Calculated properties

Boron at an interstitial site in indium nitride (InN) was studied in DFT (r2SCAN), where its net atomic charge of B from Bader analysis, defect charge state +3 equals 2.18 e.

Interstitial B in α-SnO [P4/nmm] was studied in r2SCAN+rVV10, where its net atomic charge of B from Bader analysis, defect charge state +1 equals 1.42 e.

A boron-for-tantalum substitution in LiNbO3-type lithium tantalate was studied in DFT (r2SCAN) (remark: this charge state isn't settled), where its net atomic charge of B from Bader analysis, defect charge state +4 equals 2.43 e, its net atomic charge of B from Bader analysis, defect charge state +3 equals 2.43 e and its net atomic charge of B from Bader analysis, defect charge state -2 equals 2.42 e.

B on In's site in ZnInGaO4 [R3m] was studied in DFT (r2SCAN), where its net atomic charge of B from Bader analysis, defect charge state +2 equals 2.42 e and its net atomic charge of B from Bader analysis, defect charge state 0 equals 2.41 e.

Within DFT (r2SCAN), a boron-for-aluminum substitution in YAG (YAG) [Ia-3d, #230] (Wyckoff position 24d, coordinated by 4 O at an average distance of 1.77 Å) is found to have a net atomic charge of B from Bader analysis, defect charge state 0 of 2.41 e.

A boron-for-aluminum substitution in GaAl7N8 [Cm, #8] (alloy with ordered site occupancy, 4b crystallographic site with 4 adjacent nitrogen atoms, 1.89 Å away on average) was studied in DFT (r2SCAN), where its net atomic charge of B from Bader analysis, defect charge state 0 equals 2.20 e.

Within r2SCAN+rVV10, interstitial B in GeAsSe [Pnna] (remark: the guest may have taken a host atom's site) is found to have a net atomic charge of B from Bader analysis, defect charge state +1 of 0.41 e.

A boron-for-hafnium substitution in 1T-hafnium disulfide [P-3m1, #164] was studied in r2SCAN+rVV10, where its net atomic charge of B from Bader analysis, defect charge state +1 equals 1.66 e and its net atomic charge of B from Bader analysis, defect charge state -1 equals 1.75 e.